DFT results

Task: estimate the LDA result for In<sub>4</sub>TeSe<sub>2</sub>S (space group Cm) (-1.5% isotropic strain within the (100) plane).
Answer: volume 28.4 Å³/atom

Q: What does LDA give for Cd5S3Te2 (space group I-4m2) (remark: doubtful: it includes the strain energy of another functional's geometry)?
A: The energy of formation is -0.50 eV/atom.

Task: estimate the r²SCAN result for SrAgO2 (space group C2/m) (+2.4% uniaxial strain along [001], other dimensions held).
Answer: lowest optical phonon at the zone centre (negative if imaginary) 65.02 cm⁻¹

Q: What does PBEsol give for CrV<sub>3</sub>B<sub>8</sub> (space group P6/mmm)?
A: The volume is 7.6 Å³/atom.

Q: What does rSCAN give for NbHf<sub>2</sub>As (space group P4/mmm)?
A: The theoretical band gap is 0.00 eV.

Task: estimate the vdW-DF3-opt1 result for NbZrHfN<sub>3</sub> (space group P-6m2) (remark: doubtful: it includes the strain energy of another functional's geometry).
Answer: energy of formation -1.77 eV/atom

Task: estimate the PBEsol result for Au<sub>2</sub>BaO<sub>2</sub> (space group I4<sub>1</sub>/amd).
Answer: energy of formation -1.15 eV/atom

Task: estimate the PBEsol result for Mg3Nb2O8 (space group C2/m) (-4.5% uniaxial strain along [001]).
Answer: lowest optical phonon at the zone centre (negative if imaginary) 118.8 cm⁻¹

Task: estimate the r2SCAN+D3(BJ) result for NaCsSe (space group P-6m2).
Answer: energy of formation -1.25 eV/atom

Q: What does TASK give for K<sub>2</sub>H<sub>6</sub>GeO<sub>6</sub> (space group R-3)?
A: The mean electron mass is 0.54 m_e.

Task: estimate the HISS result for VNbSc<sub>2</sub>O<sub>7</sub> (space group Cm) (remark: doubtful: the cell and its end members may not have kept one structure).
Answer: energy of mixing from Sc2V2O7 and Sc2Nb2O7 in the C2/m structure -173.0 meV/atom

Task: estimate the r²SCAN result for TlK<sub>2</sub>RbBr<sub>4</sub> (space group P2/m) (+1.2% isotropic strain within the (001) plane).
Answer: volume 38.0 Å³/atom

Task: estimate the PBEsol result for BeO (space group F-43m) (-3% biaxial strain in the (001) plane).
Answer: static permittivity 6.7
Experimentally, unstrained BeO (wurtzite, P63mc) has a static permittivity of 6.5 (293 K, at 1 MHz).

Q: What does PBEsol give for Pd<sub>3</sub>Hf<sub>2</sub>Mg (space group P4/mmm)?
A: The density is 11.28 g/cm³, the mean distance to the nearest neighbour is 2.802 Å, the lattice constant a is 3.230 Å, the lattice constant c is 9.882 Å and the mean distance from the Hf site to its 14 nearest neighbours is 3.010 Å.

Task: estimate the GFN1-xTB (tight binding) result for dhcp Pd (space group P6<sub>3</sub>/mmc) (ε_[11-20] = -0.8%, uniaxial).
Answer: energy relative to the unstrained cell -0.244 meV/atom and uniaxial stress, positive in tension -0.142 GPa

Task: estimate the r²SCAN result for Ta2TiN3 (space group Amm2).
Answer: volume 10.5 Å³/atom